At the first-order quasi-harmonic phonons in HSE06 (with r²SCAN's k-mesh correction) level, La2NiOs3 (R-3m) shows a mean atomic volume at 300 K from the HSE06 hybrid functional with lattice vibrations included of 18.63 Å³/atom and a proportion of the positive thermal expansion contribution cancelled by negative-Grüneisen phonons at 300 K in HSE06 of 0.00 %.